Computed values

r²SCAN+rVV10 gives Ca6Cu2N4SO (space group I4/mmm, tetragonal) (remark: doubtful: it includes the strain energy of another functional's geometry) an enthalpy of mixing ΔH_mix from the P4/mmm end members Ca3CuN2O and Ca3CuN2S of 29.24 meV atom⁻¹.